Calculations on N_O–V_O in indium gallium zinc oxide (InGaZnO4) (P2/m) (ordered cations, O-site coordination 2 Ga + 2 Zn (2.03 Å mean) and 3 In + 1 Zn (2.12 Å mean), magnetic moment 1 μB at charge +2 and 0 μB at charge +1, metastable structure in charge state +1) with DD-r²SCAN (remark: the pair isn't bound at some charges; such barriers missed their lab check, and real ones can be far lower) yield a classical thermal barrier for electron capture from the 1D configuration-coordinate model, starting charge state +2 of 0.18 eV, a Marcus activation energy for electron capture by the defect in charge state +2 of 0.11 eV, an Eb,p (classical, CC diagram, q = +1 before capture) of 0.34 eV and a non-radiative hole-capture barrier by Marcus theory, starting from charge state +1 of 0.25 eV.

Calculations on Mn substituting for Al at the Σ3 (112)[1-10] symmetric tilt grain boundary in CsCl-type NiAl (one solute atom per 0.80 nm²) with PBEsol (remark: not checked against measurements) yield an energy of the solute at its most stable segregation site minus that on a substitutional site in bulk NiAl of -0.15 eV.